First-principles data

[r2SCAN ΔSCF on r2SCAN+rVV10 geometries] bare W(110), C atom (bonded to 3 H and Si; one of 3 alike) of intact adsorbed SiMe3(OMe), coverage 0.88 per nm² (remark: its lab check passed, but had no case like this; the hole is probably overscreened in this small cell; a charge-transfer final state, so the main line may lie higher): core-level C 1s binding energy (from the Fermi level, calibrated to one measured line) = 285.28 eV
[LAK on r2SCAN geometries] amorphous Ga-Zn-O with Ga:Zn = 2:1, O atom (of those within 4 Å) whose 1s level changes most at an O vacancy holding one H (charge -1; with two electrons trapped on metals) (remark: such values missed their lab check; a learned potential made the glass; some sites include a lasting rearrangement of the glass; most sites are probably less stable than at charge +1): size of the quadrupole coupling C_Q of ¹⁷O (mean over 6 sites) = 5.09 MHz, size of the quadrupole coupling C_Q of ¹⁷O (lowest of 6 sites) = 4.32 MHz, size of the quadrupole coupling C_Q of ¹⁷O (highest of 6 sites) = 5.77 MHz, scatter (1σ) of the size of the quadrupole coupling C_Q of ¹⁷O (over 6 sites) = 0.58 MHz
[DFT-r2SCAN] amorphous Ga-Zn oxide (Ga:Zn = 1:2), O atom (neighbours Ga at 1.83 Å (which has 4 O), Ga at 1.87 Å (3 O), Zn at 2.07 Å (5 O); 3.2 Å from the defect) at an O vacancy (charge +1; the missing O was bonded to 2 Ga and 2 Zn; nearest metals Zn at 1.7 Å, Ga at 1.8 Å, Ga at 2.2 Å, Zn at 2.9 Å and Ga at 3.6 Å) (remark: not checked against measurements; a learned potential made the glass; this form is never the stable one in HSE06): isotropic ¹⁷O hyperfine coupling = -39.7 MHz, principal ¹⁷O hyperfine value (smallest in size) = -26.4 MHz, principal ¹⁷O hyperfine value (middle in size) = -26.7 MHz, principal ¹⁷O hyperfine value (largest in size) = -65.9 MHz
[DFT-r2SCAN] amorphous In-Ga-Zn-O (In:Ga:Zn = 10:1:1), O atom (bonded to 3 In; 2.93 Å from the defect) at an O vacancy holding one H (charge +1; as H on metal; the missing O was bonded to 3 In; nearest metals In at 1.8 Å, In at 2.2 Å, In at 2.3 Å, In at 3.2 Å and In at 3.6 Å) (remark: not checked against measurements; a learned potential made the glass; without the cell's charged background, about 0.2 eV higher per unit of positive charge; with the core hole its sign may differ): initial-state O 1s binding-energy shift (relative to its element's mean in the defect-free film) = 0.35 eV, initial-state O 1s binding-energy shift (relative to the same atom without the defect) = 0.35 eV
[DFT-HSE06] an O vacancy with added H and F near the interface of amorphous Al2O3 on amorphous In3GaZn2O8, 0.4 Å into the amorphous Al2O3 from interface 1 (remark: one site in one model): net spin moment (charge state +2) = 0.00 μB
[r2SCAN+rVV10] Y_Hf–V_O complex at the 180° (100) domain wall in orthorhombic Pca2_1 HfO₂, unreversed tetragonal mode, in-register polar layers, q = +1, pair at nonpolar parent positions (0, 0, 0) and (0.25, -0.25, 0.25), O site (CN = 3), ADW = 51 Å² per pair (remark: not checked against measurements; the defect changes its form as the wall passes; uncorrected for its images' field, which can attract the wall): size of its energy difference between the two domains = 0.146 eV
[transition-state theory with Eckart tunneling on r2SCAN-D4//ωB97X-D3(BJ)] gas-phase silylation SiH2Cl2 + SiH2Cl2 → SiHCl2SiHCl2 + H2 (remark: not checked against measurements): log10 of the rate constant in cm³ molecule⁻¹ s⁻¹ (100 °C, high-pressure limit) = -48.6, log10 of the rate constant in cm³ molecule⁻¹ s⁻¹ (200 °C, high-pressure limit) = -41.5, log10 of the rate constant in cm³ molecule⁻¹ s⁻¹ (300 °C, high-pressure limit) = -36.8, log10 of the rate constant in cm³ molecule⁻¹ s⁻¹ (400 °C, high-pressure limit) = -33.4
[DFT-r2SCAN] antipolar orthorhombic (Pbca) HfO2 with Mg on 3.12% of the cation sites and compensating vacancies on 1.56% of the O sites, clamped to the polar phase's (001) plane at -1% biaxial strain, in its own lowest orientation, one quasi-random Hf31MgO63 cell (remark: not checked against measurements): shortest edge of the pseudocubic cell = 4.977 Å, middle edge of the pseudocubic cell = 5.095 Å, longest edge of the pseudocubic cell = 5.187 Å
[RPBE ΔSCF on r2SCAN+rVV10 geometries] clean CoSi₂(111) surface with Si–Co–Si trilayer termination, surface Si atom (bonded to 3 Co and 3 Si, and to C of the adsorbate; level with the adsorbate-free surface's top heavy atom) beside intact adsorbed CH3, at a coverage of 0.91/nm² (remark: its lab check passed, but had no case like this): core-level Si 2p3/2 binding energy (from the Fermi level, calibrated to one measured line) = 99.07 eV, core-level Si 2p3/2 binding-energy shift (relative to the substrate's own line) = -0.43 eV
[DFT-HSE06] a Si dangling bond (backed by three Si) with P in place of the Si near the interface of Al2O3 on Si(001), 0.9 Å into the Si from interface 1, the upper (001) face of Si against Al2O3 (remark: one site in one model; shallow levels aren't counted): stable charge across the gap of Si = 0.00 e
[ωB97X-D3(BJ)] gaseous Zr(SiH3)4⁺, doublet, rearranged, cation of: tetrakis(silyl)zirconium: zero-point energy = 2.804 eV
[LAK with a full core hole on r2SCAN geometries] amorphous In-Ga-O with In:Ga = 3:1, O atom (neighbours Ga at 1.91 Å (which has 5 O), In at 2.23 Å (6 O), In at 2.25 Å (6 O), In at 2.36 Å (5 O)), defect-free, quenched sample 1, rearranged to a lower-energy structure, broadened by 1 eV, energy axis aligned to the experimental ZnO peak (remark: not checked against measurements; a learned potential made the glass): peak cross-section of the O K-edge absorption (1st of 2 peaks) = 1.50 Mb, peak cross-section of the O K-edge absorption (2nd of 2 peaks) = 0.83 Mb